Simulation summary

Task: estimate the transition-state theory on rev-vdW-DF2//r²SCAN+rVV10 (no better than guessing on published processes) result for the initial uptake of bis(ethylbenzene)molybdenum with no inhibitor on bare Mo(110) versus α-cristobalite SiO2(101) with 4.9 Cl per nm² (precursor at 10 Pa) (remark: this method missed its lab check on sticking probabilities; first steps on ideal surfaces, not a film's selectivity; this approach missed its lab check on selectivity; uptake on Mo(110) may be too high; uptake on chlorinated cristobalite is rough).
Answer: log10 of the uptake rate on Mo(110) over that on chlorinated cristobalite (150 °C) 29.8, log10 of the uptake rate on Mo(110) over that on chlorinated cristobalite (250 °C) 25.0 and log10 of the uptake rate on Mo(110) over that on chlorinated cristobalite (350 °C) 21.7